DFT results

When cubic MgRh2Sb [Fm-3m, cubic] is calculated with r²SCAN (remark: the crystal is unstable), the reaction energy for release of solid Mg is 0.43 eV per Mg atom. When Mg2Rh5GeB2 [P4/mbm] is calculated with r²SCAN, the reaction energy for release of solid Mg is 1.76 eV per Mg atom and the weight loss as magnesium in the first decomposition step is 7.4 %.